DFT results

TaFe3 (Fm-3m)
functional: HSE06
theoretical electronic band gap: 0.00 eV

tetragonal MgMnSe2 (No. 115), under biaxial strain of -1% in the (001) plane
functional: PBEsol
lattice parameter a: 4.124 Å
c-axis lattice parameter: 5.915 Å
crystallographic density Dx: 3.916 g/cm³
average distance from each atom to its closest neighbor: 2.524 Å
shortest bond length from Mn to its first coordination sphere: 2.510 Å
maximum distance from Mn to its first-shell neighbors: 2.510 Å